Simulation summary

DFT-r2SCAN predicts that Te substituting for Ge in thortveitite-type In2Ge2O7 (C2/m) (1 in 6) has a substitution energy of 3.57 eV.
HISS gives the (100) facet of As2 Fe4 Y1 (No. 136) (3.6-Å-thick slab) a theoretical E<sub>g</sub> of 0.00 eV.